Simulation summary

| compound | symmetry | case | method | remark | result |
|---|---|---|---|---|---|
| KSbP2S6 | P2_1 | - | r2SCAN+rVV10 | - | modulus of rigidity 11 GPa; Young's modulus (Y) 27 GPa |
| MgZn3O4 | Pmn21 | temperature: 300 | Boltzmann equation in the hybrid HSE06 | - | direction-averaged lattice thermal conductivity κ_lat at 300 K from the HSE06 phonon BTE 32.07 W/mK; phonon thermal conductivity κph at 300 K in the direction of poorest heat conduction, calculated with HSE06 30.34 W/mK; ratio of the largest to the smallest principal lattice thermal conductivity at 300 K calculated with the HSE06 hybrid functional 1.13; mean phonon Γ/ω (HSE06, 300 K) 1.0 %; coherence fraction κC/κL at 300 K (HSE06, BTE) 0.99 % |
| Y4Ge2N | I4/mmm | - | r2SCAN meta-GGA | - | density ρ 5.35 g/cm³; signed distance to the hull of all other phases (positive above) 100 meV/atom; E_coh 5.30 eV/atom; DOS at the Fermi level 0.70 per eV per atom |
| cubic perovskite BaBiO3(100) slab | - | - | r2SCAN meta-GGA | - | surface energy σ 0.66 J m⁻² |
| Sc5Sb4Te | Immm | - | r2SCAN+rVV10 | - | modulus of rigidity 44 GPa; Young's modulus (Y) 110 GPa |
| Pr2MnTiO6 | P2_1/c | - | r2SCAN+U | - | bulk modulus B0 165 GPa |
| spinel CdGa2O4 | Fd-3m | - | harmonic phonons in HSE06 (as a correction to r2SCAN's) | - | average phonon frequency (HSE06) 350 cm⁻¹; zero-point vibrational energy calculated with HSE06 65.1 meV/atom; phonon ω_min over cell-doubling q (HSE06, < 0 if imaginary) 70 cm⁻¹; highest phonon frequency calculated with HSE06 726 cm⁻¹ |
| Si3As4 | I-42m | - | r2SCAN+rVV10 | - | density ρ 4.23 g/cm³; signed distance to the hull of all other phases (positive above) 53 meV/atom; E_coh 3.87 eV/atom |
| GaOF | Pmn2_1 | - | HSE06 hybrid DFT | - | formation energy -2.28 eV/atom |
| Sn3Se4 | Pbam | temperature: 300 | r2SCAN+rVV10 | - | r2SCAN BTE 4ph share of heat-carrying phonon scattering at T = 300 K 11.6 %; Λ at κ_cum/κL = 0.5 (r2SCAN phonon BTE, 300 K) 10.3 nm |
| Na3InO3 | P2_1/c | - | r2SCAN meta-GGA | - | modulus of rigidity 24 GPa; Young's modulus (Y) 62 GPa |
| NiMnSb2O6 | C2/c | - | r2SCAN+U | - | r2SCAN+U BTE phonon MFP at 50% thermal conductivity accumulation at 300 K 35.5 nm; relative weight of four-phonon processes in the scattering of heat-conducting phonons at 300 K (r2SCAN+U Boltzmann transport) 3.8 % |
| MgMn2 | P6_3/mmc | - | r2SCAN meta-GGA | - | bulk modulus B0 53 GPa |
| TlHfSe2 | P-3m1 | (10-13) surface | r2SCAN+rVV10 | - | surface energy σ 0.55 J m⁻² |
| HgZnTe2 | I-42d | - | AMSET without the carriers' screening of phonons (r2SCAN's bands fitted to HSE06's, with spin-orbit coupling) | - | AMSET hole drift mobility at T = 600 K 31 cm²/(V s); peak thermoelectric power factor (PF) for holes calculated with AMSET at 600 K 12.4 μW/(cm K²); AMSET thermopower at 600 K for 10¹⁹ cm⁻³ hole doping 352 uV/K; figure of merit zT at 600 K and optimal hole doping, using an assumed value of κl 0.51; hole mobility μh at 600 K along the second-highest-mobility axis (AMSET) 29 cm²/(V s); 1/τ_POP (holes, pure crystal, 600 K) 113.5 per ps |
| TiSnO4 | Cmmm | - | HSE06 hybrid DFT | - | calculated minimum direct band gap 3.40 eV |
| alpha-Hf2O(PO4)2 | - | - | the Bethe-Salpeter equation for an X-ray absorption spectrum (on r2SCAN's bands) | - | BSE absorption cross-section at the first O K-edge peak 0.87 Mb |
| BaCuScTe3 | Cmcm | - | Boltzmann equation in the hybrid HSE06 | - | coherence fraction κC/κL at 300 K (HSE06, BTE) 8.42 %; HSE06 Boltzmann-transport lattice thermal conductivity anisotropy (highest/lowest direction) at 300 K 2.56; LTC in the most thermally resistive direction at 300 K from the phonon Boltzmann equation at the HSE06 level 0.96 W/mK; HSE06-BTE average phonon linewidth normalized by frequency at 300 K 3.16 %; direction-averaged lattice thermal conductivity κ_lat at 300 K from the HSE06 phonon BTE 1.57 W/mK; HSE06 mean lattice thermal conductivity κ_lat at 300 K including boundary scattering in 20 nm grains 0.932 W/mK |
| Cu10In7 | C2/m | - | r2SCAN, from the optical spectrum | - | intraband plasma energy ħω_p 5.40 eV |
| Ca5Al2Bi6 | Pbam | - | r2SCAN meta-GGA | - | majority-minus-minority spin polarisation of the current 0.00 %; minimum plasma frequency over all directions 0.83 eV; largest principal value of the plasma frequency tensor 2.05 eV; electron mean free path–resistivity product λρ_0 81.6 10⁻¹⁶ Ω m²; ρλ along the best axis 60.9 10⁻¹⁶ Ω m²; ρ × λ (worst-case axis) 256.2 10⁻¹⁶ Ω m² |
| CePa2O7 | R-3m | element: O, site: O3 | BSE on r2SCAN | - | Bethe-Salpeter exciton binding energy Eb of the first O 1s absorption peak -1.3 eV; oxygen K-edge XANES linear dichroic signal 1.24 Mb |
| Ge3P4 | P-43m | (211) surface | r2SCAN meta-GGA | may be polar | surface energy σ 0.74 J m⁻² |
| CaPtTeO6 | P312 | - | HSE06 hybrid DFT | - | calculated band-gap energy 4.09 eV |
| SrCdBi2 | I4/mmm | - | r2SCAN meta-GGA | - | average volume per atom 31.8 Å³ per atom |